Computed values

compound	symmetry	method	calculated band gap [eV]
BaPuS3	Pnma	HSE06	1.6
triclinic CaPF7	P-1, no. 2	HSE06	9.8